Calculated properties

| compound | system | method | remark | result |
|---|---|---|---|---|
| isolated system of one neutral silicon atom and one neutral molybdenum atom | lowest electronic state found, classical scattering by the repulsive part of the potential, by centre-of-mass energy | scalar-relativistic ωB97M-V | not checked against measurements | momentum-transfer cross section (at 100 eV) 3.75 Å²; momentum-transfer cross section (at 300 eV) 2.25 Å²; momentum-transfer cross section (at 1000 eV) 1.10 Å²; momentum-transfer cross section (at 3000 eV) 0.525 Å² |
| NHN_ad → NH_ad + N_ad on TiN(100) (mixed N and Ti termination) | - | rev-vdW-DF2 | not checked against measurements | reaction energy (each species adsorbed separately) 0.58 eV |
| perovskite BaZrO3 with 1 Ca for Ba in 8 formula units | stress-free | DFT-PBEsol | not checked against measurements | energy relative to 0.875 perovskite BaZrO3 + 0.125 perovskite CaZrO3 85.4 meV per formula unit |
| an adlayer of N(CH3)2 on Mo(321) | 1.11 nm² cell | rev-vdW-DF2 | - | work function (6.3 per nm²) 2.81 eV; mean Bader charge per adsorbate (6.3 per nm²) -0.55 e |
| Si(111):H with one H per top Si | etch step (*Si)SiF3 + H2O2(g) → *Si(OH) + SiF3(OH)(g) (H2O2 breaking the last Si-Si back bond; once the site has reacted with 2 HF), 1.15 nm² cell | HSE06-D3(BJ)//r2SCAN+rVV10 with a CCSD(T) cluster correction | not checked against measurements | adsorption energy before reaction (negative if bound) -0.26 eV; reaction energy (from the separated reactants to the separated products) -5.35 eV; reaction energy (from the separated reactants to the adsorbed products, before desorption) -5.79 eV; desorption energy of the gaseous product 0.44 eV |
| gas-phase dissociative ionization e⁻ + PO(OMe)2 → PO(OMe)⁺ + OCH3 + 2 e⁻ | - | ωB97M-V//ωB97X-D3(BJ) | not checked against measurements | thermochemical threshold energy at 0 K 12.23 eV |
| an O vacancy in amorphous Ga2O3 | 180-atom sample no. 8 | HISS | a learned potential made the glass; not checked against measurements; the highest saddle's energy is only estimated | long-range migration barrier from the deepest site (charge +2) 1.53 eV |
| CH<sub>2</sub>C(O)CHC(C)O(a) → CH<sub>2</sub>C(O)CHCC(a) + O(a) on the Ru(10-11) facet | - | harmonic transition-state theory on optB88-vdW//rev-vdW-DF2 | the same calculation in rev-vdW-DF2 missed its lab check on barriers | log10 of the forward rate constant in s⁻¹ (200 °C) 4.1; log10 of the forward rate constant in s⁻¹ (300 °C) 5.8; log10 of the forward rate constant in s⁻¹ (400 °C) 7.0; log10 of the backward rate constant in s⁻¹ (300 °C, per site at unit coverages) -1.6 |